Calculated properties

Cu7Co in I4/mmm | optB88-vdW | magnetic moment: 0.0 μB per atom
CdMn3Se2Te2 in R3m, at 2 GPa | r2SCAN (remark: not the ground state) | magnetic moment: 1.9 μB per atom